DFT results

Compound  Symmetry  Theory  Energy of formation [eV per atom]
CrMn$_{4}$Ga  C2/m  DFT (r2SCAN)  -0.1
Ti3VCo2  P4/mmm  DFT (r2SCAN)  -0.2
VMoO$_{5}$ (vanadyl molybdate)  Cm  r2SCAN+U+rVV10  -2.1
LiIn$_{5}$I$_{6}$  C2/m  r2SCAN+rVV10  -0.6
Tb6Br7  C2/m  r2SCAN+rVV10  -1.5
ZrPdGa$_{2}$  Pnma  DFT (r2SCAN)  -0.7
Cu$_{2}$CoCl$_{4}$  I-42m  r2SCAN+U  -0.8
CrCo3  Pmmn  DFT (r2SCAN)  0.2
Ba$_{2}$BiGaO$_{6}$  Fm-3m  DFT (r2SCAN)  -2.2
Y2Pd6As3  P-62m  DFT (r2SCAN)  -0.8
Y$_{3}$Co$_{7}$B$_{2}$  P6$_{3}$/mmc  DFT (r2SCAN)  -0.2
Y$_{2}$MgAg$_{5}$  I4/mmm  DFT (r2SCAN)  -0.2
LaYNi$_{2}$  Amm2  DFT (r2SCAN)  -0.3
C$_{16}$H$_{10}$N$_{4}$O$_{2}$  P-1  r2SCAN+rVV10  0.0
LiPO$_{2}$F$_{2}$ (LiDFP)  C2/c  DFT (r2SCAN)  -2.7
HfTiRh2  P4/mmm  DFT (r2SCAN)  -0.8
NaAg$_{2}$I$_{3}$  Cc  r2SCAN+rVV10  -0.6
C$_{18}$H$_{36}$Cl$_{4}$N$_{8}$O$_{6}$Pt  P-1  r2SCAN+rVV10  -0.3
Hf6CrAl2  P-62m  DFT (r2SCAN)  -0.2
LaZn$_{2}$Ga$_{2}$  I4/mmm  DFT (r2SCAN)  -0.6
La3NiPd3  Imm2  DFT (r2SCAN)  -0.7
RbKTlCl3  P21/m  r2SCAN+rVV10  -1.9
Mg$_{2}$Pd$_{2}$In  P4/mbm  DFT (r2SCAN)  -0.6
Cs2Pb3Br8  C2/m  r2SCAN+rVV10  -1.3
Cs$_{2}$Cd$_{2}$Se$_{2}$S  C2/m  r2SCAN+rVV10  -1.1
inverse Heusler Mn$_{2}$CoSi  -  DFT (r2SCAN)  -0.3
Na$_{4}$BaBi$_{2}$  R-3m  r2SCAN+rVV10  -0.7
RhP (rhodium monophosphide)  Pnma  DFT (r2SCAN)  -0.7
Sc2RhPtAl4  Amm2  DFT (r2SCAN)  -1.0
MgNiCo$_{5}$O$_{12}$  P1  r2SCAN+U+rVV10  -1.1
Na$_{2}$Cu$_{2}$B$_{12}$O$_{21}$  C2/c  r2SCAN+U  -2.5
CuPS$_{3}$  C2/m  DFT (r2SCAN)  -0.2